Computed values

Cr5Mn (Cmmm) by r2SCAN -> C11 257 GPa, C12 14.4 GPa, C13 14.9 GPa, C22 193 GPa, C23 -3.4 GPa, C33 200 GPa
BiMgTaO5 (P2_1/c) by r2SCAN -> E(VB) − E(VB−1) 0.00 eV
C21H16FN (P-1) by r2SCAN+rVV10 -> E(VB) − E(VB−1) 0.04 eV
Ni2Cu3Zn3 (Pmmm) by r2SCAN -> L* (CIELAB colour) 82, a* value -3, yellowness (b*) 2, CIELAB chroma C* 3
catamarcaite Cu6GeWS8 by HSE06 -> calculated electronic band gap E_g with SOC included 2.04 eV
TaRu4Ga3 (I4/mmm) by r2SCAN -> Ga 4p electron count per atom (filled states) 2.1, normalized first moment of the occupied Ga 4p projected density of states about E_F -3.81 eV
RbLaMnWO6 (P2_1) by HSE06 -> calculated E_g (direct) 3.27 eV, calculated electronic band gap E_g with SOC included 3.18 eV
LaIr2Sb2 (P4/nmm) by r2SCAN -> mean net atomic charge of La from Bader analysis 1.62 e, mean net atomic charge of Ir from Bader analysis -1.15 e, mean net atomic charge of Sb from Bader analysis 0.34 e
La2Pd3Si (Fmmm) by r2SCAN -> volume 22.6 A^3/atom
Mg2NiRuAs2 (Ibam) by r2SCAN -> abs(C_Q) for Ni 7.64 MHz, highest-frequency Ni NQR line 4.28 MHz, zz component of the Ru electric-field-gradient tensor in its principal axis system 1.86 ×10²¹ V/m², Ru quadrupolar asymmetry parameter η_Q 0.84, abs(C_Q) for Ru 20.7 MHz, highest-frequency Ru NQR line 5.61 MHz
Mg6PdO8 (Fm-3m) by r2SCAN -> Pugh ratio (K/G) 1.38, speed of longitudinal sound waves 8.29 km/s, transverse elastic wave velocity v_t 5.03 km/s, average sound velocity 5.56 km/s, Debye temperature θ_D 769 K, κ_ph,min 2.2 W/m-K
MgRuCuSn (F-43m) by r2SCAN -> volume 15.6 A^3/atom
Y2CuAuO4 (P-6m2) by r2SCAN -> bulk modulus B_0 126 GPa
MgMn2S4 (P2/m) by r2SCAN -> electron density-of-states effective mass 6.8 m_0, 300 K effective density of conduction-band states N_C 4.4e+20 cm⁻³, energy difference from the first conduction band to the next with the same spin 0.44 eV, hole effective mass m_p* 1.2 m_0, valence band DOS mass 3.9 m_0, effective valence band density of states (300 K) 1.9e+20 cm⁻³
Sr3Ni4P4 (Immm) by r2SCAN -> hyperbolic bandwidth 0.00 eV, average interband contribution to Im(ε) in the 800–2500 nm range 19
YVMnSi2 (I-4m2) by r2SCAN -> Si 3p electron count per atom (filled states) 3.2, normalized first moment of the occupied Si 3p projected density of states about E_F -3.23 eV